In the lab, Au0.5Pt0.5 (alloy) shows a band gap of 0 eV (metallic, no gap).
Task: estimate the PW91+SOC result for tetragonal AuPt [P4/mmm, #123].
Answer: calculated bandgap energy 0.0 eV

Q: What does rSCAN give for orthorhombic Cd3Pt3Sn2 [Pmm2, #25]?
A: The calculated bandgap energy is 0.0 eV.